Relaxed structures from a DFT study of Nb on Hf's site next to Sn on Hf's site in HfO2 (P21/c)

They can include metastable forms and reference structures, such as a clean host or a free molecule. Learned potentials proposed many of the starting structures, and made any amorphous part.

A periodic cell (Hf46NbO96Sn, charge +1), relaxed in HSE06:
144
Lattice="-4.2463 10.3485 -5.2284 4.2463 10.3485 5.2284 11.134 -5.1742 -5.2284" pbc="T T T"
Hf 7.774 7.558 -8.965
O 6.251 6.426 -7.979
O 6.712 3.996 -7.662
O 6.686 9.083 -7.718
O 3.402 6.863 -7.063
O 8.524 1.726 -7.039
O 8.489 6.811 -7.021
Hf -0.012 7.975 -6.753
Hf 5.104 7.957 -6.769
Hf 5.119 2.805 -6.738
Nb 7.332 5.438 -6.351
Hf 7.346 0.224 -6.31
Hf 2.21 5.382 -6.311
Hf 2.22 10.561 -6.315
Hf 7.354 10.555 -6.32
O 9.057 -0.87 -6.026
O 3.904 4.259 -6.01
O 8.94 4.342 -6.026
O 9.043 9.433 -6.006
O -1.205 9.461 -6.014
O 3.948 9.466 -6.025
O 5.774 6.364 -5.515
O 10.896 -3.841 -5.354
O 10.899 11.672 -5.355
O 5.77 1.329 -5.338
O 10.896 1.339 -5.345
O 0.644 6.501 -5.335
O 10.872 6.504 -5.343
O 5.783 11.643 -5.345
O 0.647 11.674 -5.342
O 6.266 3.844 -5.12
O 6.23 8.904 -5.082
O 1.121 9.017 -5.111
O 2.983 6.077 -4.452
O 8.006 6.075 -4.497
O 8.09 0.886 -4.429
O -2.164 11.242 -4.435
O 2.966 11.227 -4.435
O 8.093 11.218 -4.437
Hf 4.685 4.953 -4.157
Hf 9.795 15.307 -4.153
Hf 9.795 -0.214 -4.139
Hf 9.764 4.983 -4.129
Hf -0.45 10.139 -4.145
Hf 4.67 10.124 -4.138
Hf 9.814 10.146 -4.142
Hf 6.9 2.374 -3.699
Hf 12.014 2.377 -3.705
Hf 1.776 7.545 -3.702
Hf 12.026 7.545 -3.701
Hf 1.776 12.716 -3.703
Hf 6.912 12.711 -3.694
Hf 12.043 12.718 -3.707
Sn 6.946 7.611 -3.621
O 8.623 -1.721 -3.416
O 3.486 3.48 -3.401
O 8.604 3.486 -3.401
O 8.654 8.648 -3.39
O -1.648 8.662 -3.392
O 3.477 8.659 -3.392
O -1.655 13.809 -3.376
O 3.482 13.816 -3.401
O 8.648 13.805 -3.402
O 5.373 6.474 -2.808
O 5.333 1.259 -2.724
O 10.455 1.256 -2.732
O 10.445 6.431 -2.732
O 0.188 6.451 -2.719
O 0.191 11.609 -2.724
O 5.335 11.601 -2.728
O 10.471 11.631 -2.733
O 5.326 16.774 -2.725
O 5.81 -1.261 -2.496
O 0.671 3.927 -2.5
O 5.797 3.931 -2.498
O 10.923 3.919 -2.502
O 0.672 9.095 -2.491
O 5.824 9.097 -2.492
O 10.936 9.105 -2.494
O 0.669 14.262 -2.492
O 5.808 14.257 -2.499
O 2.521 1.701 -1.822
O 7.652 1.705 -1.82
O 12.774 1.686 -1.829
O 2.536 6.858 -1.835
O 7.683 6.864 -1.816
O 12.763 6.882 -1.82
O 2.515 12.049 -1.818
O 7.662 12.046 -1.82
O 2.52 17.229 -1.823
Hf -0.901 2.804 -1.536
Hf 4.231 2.803 -1.525
Hf 9.365 2.79 -1.523
Hf -0.906 7.986 -1.529
Hf 4.227 7.979 -1.527
Hf 9.394 7.984 -1.498
Hf 4.232 13.146 -1.524
Hf -0.873 13.158 -1.514
Hf 1.336 0.215 -1.091
Hf 1.33 5.394 -1.087
Hf 6.476 5.38 -1.09
Hf 11.587 5.379 -1.089
Hf 1.329 10.566 -1.086
Hf 6.471 10.569 -1.076
Hf 1.342 15.74 -1.096
O 3.028 4.274 -0.776
O 8.177 4.28 -0.784
O 13.3 4.285 -0.797
O 3.028 9.451 -0.784
O 8.176 9.458 -0.781
O 3.046 14.642 -0.79
O 4.893 6.49 -0.148
O 10.024 6.498 -0.108
O 4.889 11.676 -0.113
O 0.234 3.844 0.115
O 5.361 3.84 0.119
O 10.496 3.825 0.118
O 0.157 9.034 0.11
O 5.355 9.015 0.117
O 10.501 9.02 0.122
O 0.241 14.189 0.109
O 5.36 14.193 0.118
O 0.232 19.362 0.133
O 12.339 6.048 0.791
O 2.077 6.061 0.791
O 7.21 6.052 0.791
O 2.066 11.225 0.794
O 7.212 11.235 0.798
O 2.08 16.414 0.795
Hf 8.921 4.949 1.094
Hf 3.784 4.953 1.084
Hf 3.788 10.132 1.09
Hf 8.92 10.134 1.095
Hf 3.794 15.309 1.089
Hf 6.026 7.544 1.519
Hf 11.144 7.538 1.529
Hf 6.022 12.724 1.529
O 2.59 8.646 1.822
O 7.731 8.646 1.827
O 2.6 13.818 1.817
O 4.452 6.43 2.482
O 4.446 11.608 2.496
O 4.915 9.09 2.733
Hf 3.352 7.97 3.694

A periodic cell (Hf46NbO96Sn, net moment 1 μB), relaxed in HSE06:
144
Lattice="-4.2463 10.3485 -5.2284 4.2463 10.3485 5.2284 11.134 -5.1742 -5.2284" pbc="T T T"
Sn 7.802 7.584 -8.897
O 6.25 6.446 -7.961
O 6.73 3.922 -7.727
O 6.694 9.094 -7.726
O 8.538 1.681 -7.059
O 3.411 6.871 -7.05
O 8.518 6.853 -7.042
Hf 5.139 2.834 -6.751
Hf 5.112 7.974 -6.753
Hf -0.017 7.987 -6.749
Hf 7.344 0.213 -6.314
Hf 2.212 5.392 -6.309
Nb 7.358 5.424 -6.311
Hf 2.212 10.564 -6.313
Hf 7.346 10.564 -6.31
O 9.066 -0.886 -6.017
O 3.916 4.289 -6.012
O 8.996 4.254 -6.015
O -1.21 9.477 -6.013
O 3.926 9.465 -6.019
O 9.049 9.451 -6.013
O 10.861 -3.879 -5.383
O 5.785 6.499 -5.35
O 5.778 1.335 -5.345
O 10.9 1.312 -5.345
O 0.641 6.511 -5.341
O 10.887 6.494 -5.345
O 0.643 11.682 -5.341
O 5.776 11.678 -5.34
O 10.894 11.671 -5.346
O 6.248 3.85 -5.11
O 1.108 9.027 -5.107
O 6.24 9.017 -5.113
O 8.067 6.047 -4.462
O 8.091 0.882 -4.434
O 2.965 6.068 -4.437
O 2.963 11.235 -4.434
O 8.095 11.232 -4.432
O -2.192 11.251 -4.445
Hf 9.796 -0.222 -4.138
Hf 9.788 4.949 -4.147
Hf 4.678 4.959 -4.148
Hf -0.475 10.148 -4.138
Hf 4.674 10.138 -4.14
Hf 9.804 10.134 -4.136
Hf 9.823 15.316 -4.142
Hf 6.899 2.374 -3.703
Hf 12.023 2.367 -3.7
Hf 12.025 7.537 -3.699
Hf 1.769 7.551 -3.701
Hf 6.898 7.552 -3.702
Hf 1.773 12.721 -3.702
Hf 6.917 12.727 -3.691
Hf 12.026 12.723 -3.7
O 8.612 -1.705 -3.398
O 3.484 3.478 -3.403
O 8.607 3.473 -3.397
O -1.638 8.641 -3.407
O 3.484 8.649 -3.405
O 8.616 8.637 -3.41
O -1.621 13.817 -3.388
O 3.483 13.82 -3.404
O 8.629 13.83 -3.399
O 5.329 1.258 -2.73
O 10.453 1.253 -2.727
O 0.203 6.431 -2.729
O 5.33 6.436 -2.734
O 10.445 6.421 -2.735
O 0.2 11.609 -2.725
O 5.339 11.61 -2.73
O 10.46 11.608 -2.728
O 5.33 16.783 -2.726
O 5.805 -1.256 -2.494
O 0.67 3.917 -2.489
O 5.803 3.918 -2.496
O 10.929 3.911 -2.498
O 0.671 9.094 -2.495
O 5.808 9.094 -2.501
O 10.931 9.089 -2.497
O 0.674 14.265 -2.49
O 5.804 14.268 -2.495
O 2.521 1.705 -1.831
O 7.647 1.703 -1.819
O 12.777 1.697 -1.824
O 2.521 6.874 -1.821
O 7.653 6.87 -1.831
O 12.762 6.873 -1.824
O 2.519 12.051 -1.819
O 7.664 12.061 -1.818
O 2.521 17.235 -1.82
Hf -0.899 2.783 -1.526
Hf 4.23 2.802 -1.527
Hf 9.358 2.799 -1.521
Hf -0.905 7.971 -1.529
Hf 4.236 7.976 -1.531
Hf 9.362 7.971 -1.527
Hf -0.871 13.153 -1.507
Hf 4.233 13.151 -1.526
Hf 1.32 0.226 -1.095
Hf 1.339 5.388 -1.089
Hf 6.462 5.388 -1.087
Hf 11.587 5.379 -1.081
Hf 1.334 10.559 -1.09
Hf 6.472 10.573 -1.091
Hf 1.34 15.744 -1.086
O 3.045 4.289 -0.787
O 8.172 4.29 -0.787
O 13.293 4.28 -0.788
O 3.041 9.46 -0.794
O 8.176 9.462 -0.794
O 3.047 14.642 -0.794
O 4.89 6.505 -0.118
O 10.017 6.502 -0.113
O 4.892 11.679 -0.121
O 0.24 3.793 0.138
O 5.366 3.846 0.119
O 10.491 3.843 0.122
O 0.212 9.011 0.112
O 5.364 9.018 0.11
O 10.494 9.015 0.118
O 0.239 14.185 0.117
O 5.36 14.196 0.12
O 0.237 19.355 0.108
O 2.079 6.052 0.795
O 7.21 6.062 0.792
O 12.339 6.054 0.796
O 2.074 11.222 0.792
O 7.212 11.235 0.789
O 2.082 16.404 0.79
Hf 3.793 4.962 1.087
Hf 8.919 4.96 1.092
Hf 3.792 10.129 1.082
Hf 8.923 10.135 1.086
Hf 3.788 15.305 1.093
Hf 11.149 7.54 1.529
Hf 6.022 7.551 1.525
Hf 6.024 12.723 1.524
O 2.599 8.642 1.819
O 7.731 8.652 1.826
O 2.601 13.81 1.817
O 4.454 6.432 2.496
O 4.449 11.607 2.483
O 4.917 9.093 2.723
Hf 3.352 7.975 3.7

A periodic cell (Hf46NbO96Sn, charge -2, net moment 1 μB), relaxed in HSE06:
144
Lattice="-4.2463 10.3485 -5.2284 4.2463 10.3485 5.2284 11.134 -5.1742 -5.2284" pbc="T T T"
Hf 7.789 7.542 -8.921
O 6.223 6.419 -7.946
O 6.682 3.921 -7.745
O 6.688 9.075 -7.725
O 8.534 1.684 -7.056
O 3.368 6.883 -7.047
O 8.525 6.883 -7.036
Hf 5.121 2.816 -6.755
Hf -0.013 7.971 -6.762
Hf 5.099 7.973 -6.758
Hf 7.345 0.219 -6.322
Hf 2.202 5.384 -6.3
Nb 7.309 5.415 -6.326
Hf 2.198 10.553 -6.324
Hf 7.349 10.565 -6.325
O 8.988 4.291 -6.188
O -1.181 9.49 -6.055
O 9.048 -0.906 -6.025
O 3.899 4.286 -6.021
O 3.923 9.468 -6.028
O 9.058 9.468 -6.019
O 5.758 1.311 -5.356
O 5.592 6.537 -5.354
O 0.644 11.681 -5.355
O 10.916 -3.844 -5.326
O 10.846 1.296 -5.335
O 0.627 6.509 -5.335
O 5.769 11.673 -5.34
O 10.897 11.7 -5.336
O 6.215 3.816 -5.131
O 1.123 9.005 -5.14
O 6.242 9.029 -5.115
O 7.749 5.961 -4.503
O 8.046 0.814 -4.414
O 2.925 6.025 -4.409
O -2.162 11.217 -4.425
O 2.945 11.209 -4.428
O 8.078 11.228 -4.426
Hf 4.685 4.971 -4.161
Sn 9.656 4.994 -4.16
Hf -0.444 10.131 -4.152
Hf 9.795 -0.225 -4.141
Hf 4.663 10.142 -4.148
Hf 9.803 10.136 -4.129
Hf 9.812 15.298 -4.138
Hf 6.888 2.348 -3.694
Hf 11.995 2.41 -3.705
Hf 12.054 7.537 -3.694
Hf 1.769 7.55 -3.702
Hf 6.846 7.576 -3.7
Hf 1.769 12.713 -3.704
Hf 6.896 12.724 -3.694
Hf 12.035 12.727 -3.697
O -1.605 8.602 -3.463
O 8.612 -1.736 -3.421
O 8.602 3.294 -3.395
O 3.497 3.461 -3.414
O 3.499 8.624 -3.425
O 8.631 8.58 -3.448
O -1.634 13.813 -3.432
O 3.48 13.81 -3.413
O 8.6 13.829 -3.4
O 0.202 11.607 -2.765
O 5.301 1.24 -2.729
O 10.458 1.219 -2.72
O 0.206 6.433 -2.722
O 5.312 6.435 -2.712
O 5.326 11.605 -2.732
O 10.44 11.638 -2.734
O 5.307 16.77 -2.706
O 0.691 9.112 -2.565
O 5.804 -1.264 -2.517
O 0.693 3.927 -2.495
O 5.807 3.92 -2.504
O 10.612 6.605 -2.518
O 5.796 9.101 -2.499
O 10.923 9.157 -2.508
O 0.683 14.269 -2.5
O 5.789 14.263 -2.476
O 11.048 3.786 -2.331
O 2.518 1.729 -1.8
O 7.612 1.685 -1.782
O 12.816 1.661 -1.829
O 12.917 6.794 -1.839
O 2.508 6.903 -1.809
O 7.653 6.872 -1.839
O 2.539 12.045 -1.844
O 7.638 12.067 -1.808
O 2.516 17.239 -1.812
Hf -0.874 2.796 -1.522
Hf 4.234 2.812 -1.53
Hf 9.363 2.792 -1.529
Hf -0.884 8.001 -1.535
Hf 4.225 7.98 -1.522
Hf 9.385 7.956 -1.526
Hf 4.221 13.145 -1.526
Hf -0.877 13.169 -1.532
Hf 1.34 0.214 -1.085
Hf 1.319 5.408 -1.074
Hf 6.466 5.389 -1.093
Hf 11.598 5.385 -1.08
Hf 1.33 10.556 -1.083
Hf 6.463 10.57 -1.083
Hf 1.325 15.738 -1.074
O 3.049 4.316 -0.808
O 8.175 4.297 -0.802
O 13.329 4.277 -0.771
O 3.103 9.507 -0.817
O 8.172 9.488 -0.815
O 3.044 14.644 -0.794
O -0.05 11.845 -0.203
O 4.884 6.509 -0.112
O 9.987 6.486 -0.055
O 4.9 11.688 -0.112
O 0.396 8.902 -0.034
O 0.247 3.839 0.123
O 5.357 3.846 0.111
O 5.385 9.012 0.119
O 10.485 8.993 0.104
O 5.352 14.193 0.127
O 0.247 14.269 0.14
O 0.265 19.375 0.117
O 10.47 3.849 0.172
O 7.192 6.047 0.793
O 2.068 6.061 0.795
O 12.344 6.056 0.797
O 2.114 11.216 0.8
O 7.202 11.22 0.808
O 2.084 16.403 0.794
Hf 3.781 4.971 1.079
Hf 8.917 4.957 1.099
Hf 3.802 10.132 1.09
Hf 8.92 10.126 1.069
Hf 3.794 15.314 1.095
Hf 6.018 7.543 1.528
Hf 11.134 7.532 1.529
Hf 6.029 12.73 1.532
O 2.625 8.63 1.81
O 7.741 8.624 1.802
O 2.621 13.826 1.827
O 4.456 6.423 2.499
O 4.484 11.6 2.499
O 4.935 9.088 2.733
Hf 3.349 7.972 3.697

A periodic cell (Hf46NbO96Sn, charge +1), relaxed in DD-r2SCAN (22% exact exchange):
144
Lattice="-4.2408 10.328 -5.2028 4.2408 10.328 5.2028 11.0645 -5.164 -5.2028" pbc="T T T"
Hf 7.711 7.547 -8.92
O 6.192 6.411 -7.93
O 6.64 9.068 -7.686
O 6.665 3.988 -7.634
O 8.448 1.744 -6.987
O 8.42 6.816 -6.973
O 3.353 6.873 -7.01
Hf 5.076 2.798 -6.707
Hf 5.062 7.942 -6.734
Hf -0.029 7.957 -6.72
Hf 7.291 0.221 -6.28
Hf 2.181 5.37 -6.281
Nb 7.278 5.424 -6.317
Hf 2.191 10.539 -6.285
Hf 7.297 10.531 -6.287
O 9.011 -0.846 -6.015
O 3.886 4.275 -5.999
O 8.895 4.35 -6.011
O 8.995 9.434 -5.994
O -1.201 9.463 -6.003
O 3.927 9.47 -6.014
O 5.729 6.367 -5.468
O 10.821 -3.83 -5.321
O 5.722 1.334 -5.307
O 10.822 1.339 -5.314
O 0.62 6.493 -5.305
O 10.799 6.495 -5.313
O 5.733 11.628 -5.314
O 0.623 11.655 -5.312
O 10.824 11.652 -5.324
O 6.232 3.842 -5.103
O 6.196 8.892 -5.063
O 1.108 8.999 -5.092
O 7.948 6.051 -4.457
O 8.025 0.866 -4.39
O 2.942 6.046 -4.412
O -2.179 11.202 -4.398
O 2.927 11.187 -4.396
O 8.026 11.177 -4.397
Hf 9.739 -0.208 -4.119
Hf 4.653 4.95 -4.136
Hf 9.71 4.978 -4.108
Hf -0.457 10.123 -4.125
Hf 4.64 10.11 -4.118
Hf 9.755 10.128 -4.121
Hf 9.738 15.282 -4.134
Hf 6.856 2.376 -3.681
Hf 11.945 2.376 -3.687
Hf 1.755 7.535 -3.684
Hf 11.956 7.535 -3.684
Hf 1.756 12.696 -3.686
Hf 6.866 12.691 -3.677
Hf 11.971 12.698 -3.688
Sn 6.899 7.597 -3.609
O 8.587 -1.736 -3.418
O 3.475 3.454 -3.404
O 8.567 3.462 -3.403
O -1.636 8.627 -3.393
O 3.466 8.623 -3.395
O 8.613 8.611 -3.393
O -1.643 13.765 -3.377
O 3.471 13.77 -3.403
O 8.611 13.759 -3.405
O 5.335 6.462 -2.789
O 5.294 1.256 -2.707
O 10.391 1.252 -2.713
O 0.174 6.437 -2.702
O 10.382 6.417 -2.713
O 0.178 11.585 -2.707
O 5.296 11.577 -2.71
O 10.405 11.605 -2.714
O 5.287 16.74 -2.707
O 5.782 -1.254 -2.489
O 0.668 3.923 -2.494
O 5.769 3.927 -2.493
O 10.871 3.915 -2.495
O 0.669 9.08 -2.485
O 5.799 9.08 -2.489
O 10.882 9.089 -2.488
O 0.666 14.237 -2.486
O 5.781 14.233 -2.492
O 2.49 1.719 -1.796
O 7.596 1.724 -1.794
O 12.693 1.703 -1.802
O 2.505 6.867 -1.808
O 7.626 6.871 -1.794
O 12.682 6.891 -1.792
O 2.485 12.047 -1.792
O 7.606 12.044 -1.794
O 2.49 17.216 -1.797
Hf -0.898 2.797 -1.528
Hf 4.209 2.795 -1.519
Hf 9.317 2.784 -1.515
Hf -0.903 7.967 -1.521
Hf 4.206 7.961 -1.522
Hf 9.344 7.966 -1.493
Hf -0.871 13.13 -1.508
Hf 4.21 13.119 -1.517
Hf 1.325 0.212 -1.086
Hf 1.32 5.382 -1.082
Hf 6.441 5.369 -1.086
Hf 11.527 5.368 -1.084
Hf 1.319 10.542 -1.081
Hf 6.435 10.545 -1.072
Hf 1.331 15.707 -1.091
O 3.027 4.287 -0.791
O 8.15 4.294 -0.799
O 13.248 4.299 -0.811
O 3.028 9.455 -0.8
O 8.149 9.461 -0.796
O 3.044 14.634 -0.804
O 4.863 6.481 -0.142
O 9.97 6.49 -0.103
O 4.859 11.656 -0.108
O 0.24 3.836 0.109
O 5.343 3.832 0.112
O 10.453 3.819 0.112
O 0.167 9.016 0.104
O 5.338 8.997 0.109
O 10.458 9.003 0.116
O 0.248 14.16 0.103
O 5.342 14.164 0.112
O 0.239 19.324 0.125
O 2.057 6.03 0.804
O 7.165 6.023 0.803
O 12.267 6.018 0.805
O 2.045 11.184 0.808
O 7.166 11.194 0.811
O 2.059 16.364 0.809
Hf 3.772 4.948 1.078
Hf 8.884 4.945 1.088
Hf 3.776 10.117 1.084
Hf 8.883 10.119 1.09
Hf 3.781 15.284 1.084
Hf 6 7.534 1.511
Hf 11.094 7.529 1.52
Hf 5.996 12.703 1.52
O 2.598 8.61 1.795
O 7.715 8.61 1.799
O 2.608 13.772 1.79
O 4.432 6.416 2.475
O 4.426 11.584 2.489
O 4.907 9.075 2.713
Hf 3.349 7.952 3.676

A periodic cell (Hf46NbO96Sn, net moment 1 μB), relaxed in DD-r2SCAN (22% exact exchange):
144
Lattice="-4.2408 10.328 -5.2028 4.2408 10.328 5.2028 11.0645 -5.164 -5.2028" pbc="T T T"
Sn 7.734 7.57 -8.855
O 6.189 6.436 -7.923
O 6.677 3.915 -7.696
O 6.65 9.075 -7.698
O 8.462 1.697 -7.009
O 3.359 6.878 -6.998
O 8.442 6.864 -6.995
Hf 5.094 2.822 -6.719
Hf -0.036 7.967 -6.716
Hf 5.069 7.955 -6.722
Hf 7.288 0.209 -6.285
Hf 2.18 5.378 -6.279
Nb 7.302 5.409 -6.278
Hf 2.181 10.54 -6.283
Hf 7.289 10.54 -6.281
O 9.018 -0.865 -6.006
O 3.893 4.3 -6.001
O 8.948 4.259 -5.999
O -1.209 9.478 -6
O 3.904 9.467 -6.009
O 9.001 9.453 -6.001
O 10.789 -3.864 -5.347
O 5.727 1.334 -5.314
O 10.824 1.313 -5.314
O 0.615 6.499 -5.31
O 5.733 6.489 -5.319
O 10.81 6.483 -5.314
O 0.617 11.661 -5.311
O 5.725 11.657 -5.309
O 10.818 11.651 -5.315
O 6.208 3.839 -5.089
O 1.093 9.007 -5.088
O 6.202 8.997 -5.095
O 8.025 0.861 -4.395
O 2.922 6.034 -4.397
O 8.004 6.018 -4.42
O -2.209 11.213 -4.404
O 2.92 11.191 -4.394
O 8.027 11.19 -4.394
Hf 9.739 -0.219 -4.119
Hf 9.731 4.942 -4.125
Hf 4.644 4.952 -4.128
Hf -0.484 10.131 -4.118
Hf 4.641 10.121 -4.12
Hf 9.745 10.117 -4.116
Hf 9.763 15.289 -4.121
Hf 6.853 2.372 -3.685
Hf 11.952 2.365 -3.682
Hf 1.747 7.539 -3.683
Hf 6.851 7.541 -3.684
Hf 11.953 7.526 -3.681
Hf 1.752 12.698 -3.684
Hf 6.869 12.704 -3.674
Hf 11.954 12.701 -3.684
O 8.574 -1.721 -3.4
O 3.471 3.45 -3.405
O 8.569 3.446 -3.397
O -1.628 8.606 -3.408
O 3.471 8.611 -3.407
O 8.577 8.601 -3.41
O -1.615 13.77 -3.391
O 3.47 13.771 -3.406
O 8.589 13.782 -3.401
O 10.387 1.247 -2.708
O 5.288 1.253 -2.712
O 0.187 6.415 -2.711
O 5.289 6.42 -2.716
O 10.38 6.407 -2.715
O 0.184 11.583 -2.708
O 5.297 11.584 -2.711
O 10.394 11.582 -2.71
O 5.289 16.748 -2.707
O 5.775 -1.252 -2.488
O 0.666 3.91 -2.483
O 5.773 3.912 -2.489
O 10.875 3.905 -2.491
O 0.666 9.078 -2.489
O 5.777 9.078 -2.495
O 10.877 9.072 -2.49
O 0.668 14.238 -2.485
O 5.774 14.242 -2.488
O 2.489 1.721 -1.804
O 7.589 1.72 -1.792
O 12.694 1.714 -1.798
O 2.488 6.881 -1.794
O 7.595 6.877 -1.804
O 12.681 6.881 -1.797
O 2.486 12.048 -1.792
O 7.606 12.055 -1.793
O 2.487 17.22 -1.793
Hf -0.898 2.776 -1.519
Hf 4.206 2.793 -1.52
Hf 9.309 2.79 -1.513
Hf -0.903 7.95 -1.522
Hf 4.211 7.957 -1.523
Hf 9.313 7.952 -1.519
Hf -0.873 13.124 -1.502
Hf 4.209 13.122 -1.519
Hf 1.308 0.223 -1.089
Hf 1.326 5.372 -1.083
Hf 6.424 5.374 -1.082
Hf 11.526 5.366 -1.077
Hf 1.321 10.534 -1.085
Hf 6.434 10.548 -1.086
Hf 1.327 15.709 -1.082
O 3.041 4.3 -0.801
O 8.144 4.301 -0.801
O 13.24 4.292 -0.803
O 3.038 9.463 -0.809
O 8.147 9.463 -0.808
O 3.043 14.633 -0.81
O 4.859 6.494 -0.113
O 9.961 6.491 -0.107
O 4.86 11.657 -0.115
O 0.247 3.785 0.131
O 5.345 3.836 0.113
O 10.446 3.833 0.115
O 0.219 8.991 0.106
O 5.344 8.998 0.104
O 10.449 8.995 0.112
O 0.244 14.155 0.111
O 5.34 14.165 0.114
O 0.242 19.316 0.102
O 2.056 6.02 0.808
O 7.162 6.029 0.807
O 12.266 6.023 0.81
O 2.051 11.18 0.806
O 7.164 11.192 0.802
O 2.059 16.351 0.803
Hf 3.778 4.954 1.082
Hf 8.88 4.953 1.086
Hf 3.778 10.113 1.077
Hf 8.884 10.118 1.08
Hf 3.773 15.278 1.087
Hf 5.994 7.539 1.517
Hf 11.096 7.529 1.521
Hf 5.996 12.7 1.516
O 2.606 8.604 1.791
O 7.711 8.615 1.799
O 2.607 13.763 1.79
O 4.431 6.416 2.489
O 4.427 11.581 2.477
O 4.907 9.077 2.704
Hf 3.348 7.957 3.682

A periodic cell (Hf46NbO96Sn, charge -2, net moment 1 μB), relaxed in DD-r2SCAN (22% exact exchange):
144
Lattice="-4.2408 10.328 -5.2028 4.2408 10.328 5.2028 11.0645 -5.164 -5.2028" pbc="T T T"
Hf 7.725 7.53 -8.877
O 6.162 6.407 -7.904
O 6.632 3.916 -7.711
O 6.639 9.059 -7.692
O 8.458 1.702 -7.001
O 3.316 6.893 -6.994
O 8.451 6.889 -6.982
Hf 5.076 2.804 -6.721
Hf -0.03 7.953 -6.727
Hf 5.054 7.958 -6.727
Hf 7.29 0.214 -6.29
Hf 2.173 5.371 -6.27
Nb 7.248 5.4 -6.293
Hf 2.169 10.532 -6.294
Hf 7.294 10.541 -6.293
O 8.945 4.301 -6.158
O 9.003 -0.883 -6.013
O 3.878 4.3 -6.011
O -1.178 9.49 -6.041
O 3.902 9.474 -6.019
O 9.011 9.469 -6.006
O 10.844 -3.834 -5.294
O 5.709 1.309 -5.324
O 10.774 1.296 -5.304
O 0.605 6.499 -5.304
O 5.543 6.532 -5.324
O 0.619 11.66 -5.323
O 5.72 11.655 -5.31
O 10.823 11.678 -5.303
O 6.171 3.8 -5.111
O 1.11 8.987 -5.117
O 6.203 9.01 -5.095
O 7.668 5.914 -4.455
O 7.977 0.788 -4.371
O 2.886 5.994 -4.369
O -2.176 11.176 -4.385
O 2.904 11.167 -4.389
O 8.011 11.183 -4.383
Hf 9.738 -0.221 -4.12
Hf 4.653 4.965 -4.139
Sn 9.578 4.983 -4.138
Hf -0.451 10.114 -4.129
Hf 4.63 10.126 -4.127
Hf 9.745 10.119 -4.109
Hf 9.754 15.272 -4.119
Hf 6.842 2.346 -3.679
Hf 11.927 2.408 -3.686
Hf 1.749 7.539 -3.684
Hf 11.983 7.526 -3.675
Hf 6.802 7.563 -3.683
Hf 1.749 12.691 -3.686
Hf 6.85 12.702 -3.677
Hf 11.965 12.705 -3.678
O 8.594 8.537 -3.453
O -1.595 8.571 -3.456
O 8.575 -1.753 -3.424
O 8.574 3.26 -3.408
O 3.486 3.434 -3.415
O 3.487 8.588 -3.426
O -1.621 13.767 -3.432
O 3.47 13.761 -3.415
O 8.563 13.78 -3.402
O 5.262 1.237 -2.711
O 10.395 1.214 -2.7
O 0.192 6.419 -2.702
O 5.271 6.421 -2.693
O 0.188 11.582 -2.745
O 5.286 11.58 -2.714
O 10.377 11.612 -2.715
O 5.268 16.734 -2.688
O 0.686 9.095 -2.552
O 5.775 -1.258 -2.509
O 0.694 3.922 -2.489
O 5.78 3.915 -2.498
O 10.557 6.596 -2.496
O 5.768 9.084 -2.492
O 10.87 9.141 -2.5
O 0.681 14.242 -2.493
O 5.761 14.237 -2.469
O 10.995 3.779 -2.324
O 2.489 1.745 -1.774
O 7.554 1.71 -1.755
O 12.738 1.675 -1.801
O 12.843 6.798 -1.81
O 2.479 6.909 -1.784
O 7.595 6.879 -1.812
O 2.51 12.039 -1.819
O 7.579 12.065 -1.779
O 2.486 17.226 -1.785
Hf -0.868 2.789 -1.514
Hf 4.212 2.804 -1.522
Hf 9.317 2.785 -1.522
Hf 9.336 7.937 -1.517
Hf -0.881 7.981 -1.523
Hf 4.201 7.961 -1.513
Hf -0.874 13.14 -1.523
Hf 4.199 13.116 -1.518
Hf 1.331 0.211 -1.079
Hf 1.311 5.393 -1.069
Hf 6.43 5.375 -1.089
Hf 11.538 5.372 -1.076
Hf 1.318 10.533 -1.075
Hf 6.426 10.545 -1.078
Hf 1.316 15.704 -1.069
O 3.048 4.327 -0.821
O 8.149 4.309 -0.819
O 13.276 4.287 -0.783
O 3.097 9.506 -0.828
O 8.145 9.492 -0.83
O 3.043 14.636 -0.809
O -0.052 11.826 -0.197
O 4.854 6.499 -0.106
O 4.871 11.667 -0.107
O 9.931 6.476 -0.049
O 0.393 8.886 -0.03
O 0.255 3.83 0.118
O 5.34 3.837 0.105
O 5.366 8.992 0.113
O 10.441 8.972 0.099
O 0.254 14.241 0.135
O 5.334 14.163 0.121
O 0.272 19.333 0.113
O 10.426 3.84 0.166
O 2.05 6.031 0.808
O 7.145 6.014 0.807
O 12.272 6.024 0.812
O 2.095 11.176 0.814
O 7.155 11.177 0.822
O 2.065 16.354 0.808
Hf 3.769 4.964 1.075
Hf 8.878 4.951 1.093
Hf 3.789 10.116 1.085
Hf 8.882 10.109 1.065
Hf 3.782 15.288 1.091
Hf 5.993 7.531 1.521
Hf 11.083 7.52 1.52
Hf 6.004 12.708 1.523
O 2.633 8.593 1.786
O 7.724 8.587 1.775
O 2.63 13.78 1.801
O 4.438 6.408 2.493
O 4.466 11.576 2.491
O 4.927 9.073 2.715
Hf 3.347 7.953 3.68
